Simulation summary

* gaseous TeH(NHMe), name: hydrido(methylamido)tellurium: G0W0@ωB97X-D3(BJ)//ωB97X-D3(BJ) (remark: not checked against measurements) binding energy of the occupied level numbered 8 from the HOMO, degenerate sets counted once 19.7 eV, binding energy of the occupied level numbered 9 from the HOMO, degenerate sets counted once 22.0 eV, binding energy of the occupied level numbered 10 from the HOMO, degenerate sets counted once 27.5 eV
* gaseous AlH2(OSiMe3), name: dihydrido(trimethylsiloxo)aluminium: G0W0@ωB97X-D3(BJ)//ωB97X-D3(BJ) (remark: not checked against measurements) binding energy of the occupied level numbered 8 from the HOMO, degenerate sets counted once 14.0 eV, binding energy of the occupied level numbered 9 from the HOMO, degenerate sets counted once 14.2 eV, binding energy of the occupied level numbered 10 from the HOMO, degenerate sets counted once 14.5 eV, binding energy of the occupied level numbered 11 from the HOMO, degenerate sets counted once 14.8 eV, binding energy of the occupied level numbered 12 from the HOMO, degenerate sets counted once 17.1 eV, binding energy of the occupied level numbered 13 from the HOMO, degenerate sets counted once 22.1 eV
* gaseous TeF6, name: tellurium hexafluoride: G0W0@ωB97X-D3(BJ)//ωB97X-D3(BJ) (remark: not checked against measurements) binding energy of the occupied level numbered 8 from the HOMO, degenerate sets counted once 40.3 eV
* gaseous InF3(C2H4), name: (ethylene)trifluoroindium: G0W0@ωB97X-D3(BJ)//ωB97X-D3(BJ) (remark: not checked against measurements) binding energy of the occupied level numbered 8 from the HOMO, degenerate sets counted once 16.8 eV, binding energy of the occupied level numbered 9 from the HOMO, degenerate sets counted once 18.3 eV, binding energy of the occupied level numbered 10 from the HOMO, degenerate sets counted once 21.5 eV, binding energy of the occupied level numbered 11 from the HOMO, degenerate sets counted once 25.8 eV, binding energy of the occupied level numbered 12 from the HOMO, degenerate sets counted once 26.9 eV, binding energy of the occupied level numbered 13 from the HOMO, degenerate sets counted once 34.9 eV
* gaseous CBr3I, name: tribromoiodomethane: G0W0@ωB97X-D3(BJ)//ωB97X-D3(BJ) (remark: not checked against measurements) binding energy of the occupied level numbered 8 from the HOMO, degenerate sets counted once 22.5 eV, binding energy of the occupied level numbered 9 from the HOMO, degenerate sets counted once 24.9 eV, binding energy of the occupied level numbered 10 from the HOMO, degenerate sets counted once 27.4 eV
* gaseous Ga(CH2SiMe3)Cl2, name: dichloro(trimethylsilylmethyl)gallium: G0W0@ωB97X-D3(BJ)//ωB97X-D3(BJ) (remark: not checked against measurements) binding energy of the occupied level numbered 8 from the HOMO, degenerate sets counted once 13.9 eV, binding energy of the occupied level numbered 9 from the HOMO, degenerate sets counted once 14.2 eV, binding energy of the occupied level numbered 10 from the HOMO, degenerate sets counted once 14.6 eV, binding energy of the occupied level numbered 11 from the HOMO, degenerate sets counted once 14.9 eV, binding energy of the occupied level numbered 12 from the HOMO, degenerate sets counted once 15.5 eV, binding energy of the occupied level numbered 13 from the HOMO, degenerate sets counted once 16.0 eV
* gaseous Li(OAc), name: (acetato)lithium: G0W0@ωB97X-D3(BJ)//ωB97X-D3(BJ) (remark: not checked against measurements) binding energy of the occupied level numbered 8 from the HOMO, degenerate sets counted once 23.5 eV, binding energy of the occupied level numbered 9 from the HOMO, degenerate sets counted once 29.2 eV, binding energy of the occupied level numbered 10 from the HOMO, degenerate sets counted once 32.2 eV
* gaseous SnEtCl, name: chloro(ethyl)tin: G0W0@ωB97X-D3(BJ)//ωB97X-D3(BJ) (remark: not checked against measurements) binding energy of the occupied level numbered 8 from the HOMO, degenerate sets counted once 15.6 eV, binding energy of the occupied level numbered 9 from the HOMO, degenerate sets counted once 20.3 eV, binding energy of the occupied level numbered 10 from the HOMO, degenerate sets counted once 24.0 eV, binding energy of the occupied level numbered 11 from the HOMO, degenerate sets counted once 24.1 eV
* gaseous SnCl(OMe), name: chloro(methoxo)tin: G0W0@ωB97X-D3(BJ)//ωB97X-D3(BJ) (remark: not checked against measurements) binding energy of the occupied level numbered 8 from the HOMO, degenerate sets counted once 22.0 eV, binding energy of the occupied level numbered 9 from the HOMO, degenerate sets counted once 24.1 eV, binding energy of the occupied level numbered 10 from the HOMO, degenerate sets counted once 30.1 eV
* gaseous Mg(EtCp)(NH2), name: amido(ethylcyclopentadienyl)magnesium: G0W0@ωB97X-D3(BJ)//ωB97X-D3(BJ) (remark: not checked against measurements) binding energy of the occupied level numbered 8 from the HOMO, degenerate sets counted once 13.6 eV, binding energy of the occupied level numbered 9 from the HOMO, degenerate sets counted once 13.8 eV, binding energy of the occupied level numbered 10 from the HOMO, degenerate sets counted once 14.7 eV, binding energy of the occupied level numbered 11 from the HOMO, degenerate sets counted once 14.8 eV, binding energy of the occupied level numbered 12 from the HOMO, degenerate sets counted once 15.5 eV, binding energy of the occupied level numbered 13 from the HOMO, degenerate sets counted once 16.8 eV